## HfO9Sr3V2 [P-3m1], point defect Cr_V, sublattice concentration 1/4
DFT (PBEsol) results
substitutional energy: 1.4 eV

## Mn5Si3-type Si3Y5, point defect Cr_Y (15-fold site), sublattice concentration 1/20
DFT (PBEsol) results
substitutional energy: 2.7 eV

## Fe3IrSi4 [R3], Ge substituting for Si (next to 6 Fe, 1 Ir and 6 Si), 1 in 16
hybrid DFT (HSE06) results
remark: doubtful
substitutional energy: 0.7 eV

## Ge2SiSr5 [I4/mcm], point defect Pb_Si, sublattice concentration 1/4
DFT (PBEsol) results
remark: doubtful: it relaxed to a cell whose proportions differ from the given one's by over 8%
substitutional energy: -0.8 eV

## cubic calcium metasilicate perovskite [Pm-3m], point defect Sn_Si, sublattice concentration 1/8
DFT (PBEsol) results
substitutional energy: 4.9 eV

## S3Sc6Se2 [C2/m], point defect Cl_S (site 2 of 2), sublattice concentration 1/9
SevenNet-l3i5 (machine-learned potential) results
substitutional energy: 1.6 eV

## CdI2-type silicon disulfide [P-3m1], point defect Te_S, sublattice concentration 1/48
DFT-LDA results
remark: doubtful: it includes the strain energy of another functional's geometry
substitutional energy: 1.9 eV

## ScZrF6 [Fm-3m], Lu substituting for Zr, 1 in 4
WC results
remark: doubtful: it includes the strain energy of another functional's geometry
substitutional energy: -2.5 eV

## B2CdGeO6 [R-3], point defect Si_B, sublattice concentration 1/8
PET-OMat-S (machine-learned potential) results
substitutional energy: 0.7 eV

## CaCuO2 [P4/mmm], Nb substituting for Ca, 1 in 8
r²SCAN+rVV10 results
remark: doubtful
substitutional energy: 0.8 eV

## ClHOSr [P63mc], point defect Te_Cl, sublattice concentration 1/8
SevenNet-0+D3(BJ) (machine-learned potential) results
substitutional energy: 3.5 eV

## CdSe2TeZn2 [Cm], point defect S_Se (next to 4 Zn), sublattice concentration 1/12
PET-MAD-S 1.6 (machine-learned potential) results
substitutional energy: -0.1 eV